Calculated properties

Co2CuAl3 (P4/mmm), (101) surface, 8.1 Å film; MACE-MPA-0 (machine-learned potential); surface energy γ: 2.2 J m⁻²
Ba3Cr2S6 (#167), neutral V_Ba defect, supercell size: 44 atoms; AM05 (remark: not the ground state); total spin magnetic moment of the cell: 22 Bohr magnetons; maximum spin magnetic moment on a single atom: 2.984 Bohr magnetons
ordered Sr0.5Ca0.5Si2 (100) surface (#119), 6.5 Å thick film; HSE06 hybrid DFT (remark: doubtful: it includes the strain energy of another functional's geometry); surface energy γ: 0.8 J m⁻²
Pt5SnSb (P4/mmm), neutral Sb vacancy, 28-atom cell; r2SCAN+D3(BJ)-ATM (remark: doubtful: the average over energy may be far from the value at the Fermi level itself, and can even change the other way); D(E) averaged from about 0.4 eV below to about 0.4 eV above EF: 0.356 states/eV per atom
NbWMo4 (Cmm2), (100) surface, 6.3 Å film; HISS; vacuum work function: 3.7 eV
delafossite LaCuO2 (#166), Er_La defect, 1-in-13 replacement; DFT (PBEsol); energy of substitution: 0.3 eV
Ru2PtAl3 (101) surface (#123), 8.6 Å thick film; DFT (PBEsol); vacuum work function: 4.0 eV
ZrS2I2 (#12), neutral I_S defect (site 1 of 2), supercell size: 30 atoms; r2SCAN meta-GGA; total spin magnetic moment of the cell: 1 Bohr magnetons; maximum spin magnetic moment on a single atom: 0.469 Bohr magnetons
Nb3WS8 (Cm), V substituting for Nb (site 2 of 3), 1 in 9; HSE06 hybrid DFT; D(E) averaged from about 0.4 eV below to about 0.4 eV above EF: 0.183 states/eV per atom; spin polarisation in the vicinity of the Fermi level: -76.72 %; maximum spin magnetic moment on a single atom: 1.653 Bohr magnetons
SrMgAu (Pnma), (010) surface, 8.9 Å film; HSE06 hybrid DFT (remark: doubtful); D(E) averaged from about 0.2 eV below to about 0.2 eV above EF: 0.401 states/eV per atom
LaAgSeTe (#14), S_Te defect, 1-in-8 replacement; r2SCAN+rVV10+SOC (remark: doubtful: it includes the strain energy of another functional's geometry); energy of substitution: -0.4 eV
CaRu6P4 (P-6m2), Se substituting for P (9-fold site), 1 in 12; r2SCAN+rVV10; energy of substitution: 2.2 eV
Cs3AuO (cesium auride oxide) (#194); HSE06 hybrid DFT; GH: 2.60 GPa; polycrystalline Young's modulus (Hill): 6.98 GPa; C11: 13.70 GPa; C12: 4.10 GPa; C13: 1.41 GPa; C33: 25.72 GPa
HfPtCuIn (#216), neutral O_i defect, supercell size: 32 atoms; BEEF-vdW; D(E) averaged from about 0.4 eV below to about 0.4 eV above EF: 0.331 states/eV per atom
Ba2SrB2O6 (R-3m), Zn substituting for B, 1 in 8; MS1; total spin magnetic moment of the cell: 1 Bohr magnetons; maximum spin magnetic moment on a single atom: 0.186 Bohr magnetons
HfTaSe2Te2 (#8), 2D slab, 3-layer stack; r2SCAN+D3(BJ); ⟨dNN⟩: 2.681 Å; out-of-plane distance between the outermost atoms: 16.50 Å; avg. interlayer spacing: 6.547 Å
Ir7NiSn4 (#12); HSEsol; calculated VBM–CBM gap: 0.0 eV
Rb2RuI6 (111) surface (#225), 6.4 Å thick film; DFT (PBEsol); vacuum work function: 5.3 eV
ordered InP0.5As0.5 (010) surface (#8), 8.5 Å thick film; HSE06 hybrid DFT; ionization potential (IP): 5.5 eV
Zr4TiN5 (R-3m), Hf substituting for Zr (site 2 of 2), 25% Hf; MVS; D(E) averaged from about 0.4 eV below to about 0.4 eV above EF: 0.339 states/eV per atom
MoN (molybdenum mononitride) (#221), neutral B_i defect, supercell size: 24 atoms; DFT (PBEsol); D(E) averaged from about 0.4 eV below to about 0.4 eV above EF: 0.443 states/eV per atom
CsKSeF6 (#149), neutral Li_i defect, 27-atom cell, chemical potentials of the pure elements; r2SCAN+D3(BJ) (remark: doubtful: it includes the strain energy of another functional's geometry); defect formation energy: 0.7 eV
Mg2LaSi2 (#139), neutral V_Mg defect, supercell size: 25 atoms; HSE06 hybrid DFT; D(E) averaged from about 0.4 eV below to about 0.4 eV above EF: 0.407 states/eV per atom
Li5NbO5 (#15), neutral Nb_Li defect (site 1 of 3), 44-atom cell, chemical potentials of the pure elements; PET-OMat-S (machine-learned potential); defect formation energy: 3.5 eV
Ra2LaOsO6 (Fm-3m); DFT (PBEsol) (remark: not the ground state; doubtful: the moment doesn't fit the electron count, so bands are partly filled on this k-mesh); D(E) averaged from about 0.4 eV below to about 0.4 eV above EF: 0.279 states/eV per atom; spin polarisation in the vicinity of the Fermi level: 42.31 %; maximum spin magnetic moment on a single atom: 1.406 Bohr magnetons
Y2RhCoC (#123), neutral Rh_Co defect, 30-atom cell, chemical potentials of the pure elements; SevenNet-l3i5 (machine-learned potential); defect formation energy: 0.0 eV
simple cubic polonium (311) surface, 8.0 Å thick film; HSE06 hybrid DFT; vacuum work function: 4.3 eV
Sc5Ge3 (#69), Zr_Sc defect (14-fold site), 1-in-20 replacement; r2SCAN meta-GGA; a-axis length: 10.21 Å; unit cell dimension b: 10.20 Å; lattice constant c: 12.43 Å; mean dopant–neighbour distance over the 14 closest atoms: 3.091 Å; change in average atomic volume: 0.011 %
La5In2As (#140), Ge_As defect, 1-in-4 replacement; r2SCAN meta-GGA; D(E) averaged from about 0.4 eV below to about 0.4 eV above EF: 0.869 states/eV per atom
ZrPtSe2Te2 (#156); TM; D(E) averaged from about 0.4 eV below to about 0.4 eV above EF: 0.234 states/eV per atom
GeS (germanium monosulfide) (#38), neutral V_Ge defect (4-fold site), 24-site supercell, μ_Ge at the Ge-rich limit; r2SCAN meta-GGA (remark: doubtful: it includes the strain energy of another functional's geometry); defect formation energy: 1.0 eV
Hf5ZrC3N3 (#156), Ti_Hf defect (site 3 of 5), 1-in-15 replacement; HSE06 hybrid DFT; D(E) averaged from about 0.4 eV below to about 0.4 eV above EF: 0.184 states/eV per atom